Simulation summary

Within RPBE//r2SCAN+rVV10, a neutral O atom on P's site in clean (2×4)-reconstructed (001) surface of InP with mixed dimers (2.77 nm² cell) (remark: r2SCAN+rVV10 missed its lab check) is found to have a segregation energy from the seventh atomic layer to the third atomic layer (negative if favourable) of -0.61 eV and a segregation energy from the seventh atomic layer to the fifth atomic layer (negative if favourable) of -0.21 eV.